Simulation summary

CdZn3O4 (P3m1) / r2SCAN+SOC / hole-band spin splitting: 0.00 meV / spin splitting of the conduction band: 0.00 meV
CaSnS2 (Pmn2_1) / r2SCAN+SOC / hole-band spin splitting: 1 meV / spin splitting of the conduction band: 50 meV
Li7Sr2CuN4 (Imm2) / r2SCAN+SOC / hole-band spin splitting: 1 meV / spin splitting of the conduction band: 6 meV / conduction band spin splitting parameter αc: 0.08 eV Å
Sn3GeS6 (P2_1/m) / r2SCAN+SOC / hole-band spin splitting: 0.00 meV / valence-band spin-splitting constant: 0.00 eV Å / spin splitting of the conduction band: 0.00 meV / conduction band spin splitting parameter αc: 0.00 eV Å
KNa2AgBr4 (Cmcm) / r2SCAN+SOC / hole-band spin splitting: 0.00 meV / valence-band spin-splitting constant: 0.00 eV Å / spin splitting of the conduction band: 0.00 meV / conduction band spin splitting parameter αc: 0.00 eV Å
K2Ag2ThS4 (C2/m) / r2SCAN+SOC / hole-band spin splitting: 0.00 meV / valence-band spin-splitting constant: 0.00 eV Å / spin splitting of the conduction band: 0.00 meV / conduction band spin splitting parameter αc: 0.00 eV Å
Zr6CBr12 (R-3) / r2SCAN+SOC / hole-band spin splitting: 0.00 meV / valence-band spin-splitting constant: 0.00 eV Å / spin splitting of the conduction band: 0.00 meV / conduction band spin splitting parameter αc: 0.00 eV Å
Na2ThBr6 (Pnnm) / r2SCAN+SOC / hole-band spin splitting: 0.00 meV / valence-band spin-splitting constant: 0.00 eV Å / spin splitting of the conduction band: 0.00 meV / conduction band spin splitting parameter αc: 0.00 eV Å
LiSr2TcH6 (P-3m1) / r2SCAN+SOC / hole-band spin splitting: 0.00 meV / valence-band spin-splitting constant: 0.00 eV Å / spin splitting of the conduction band: 0.00 meV / conduction band spin splitting parameter αc: 0.00 eV Å
Ca4BiSbS (I4mm) / r2SCAN+SOC / hole-band spin splitting: 20 meV / valence-band spin-splitting constant: 0.45 eV Å / spin splitting of the conduction band: 0.00 meV
Zr2ON2 (P1) / r2SCAN+SOC / hole-band spin splitting: 0.00 meV / valence-band spin-splitting constant: 0.06 eV Å / spin splitting of the conduction band: 0.00 meV
Ca4P6O19 (P-1) / r2SCAN+SOC / hole-band spin splitting: 0.00 meV / valence-band spin-splitting constant: 0.00 eV Å / spin splitting of the conduction band: 0.00 meV / conduction band spin splitting parameter αc: 0.00 eV Å